Simulation summary

compound; space group; functional; magnetization M [Bohr magnetons per atom]
kesterite Cu2ZnGeS4; I-4; r2SCANh; 0.0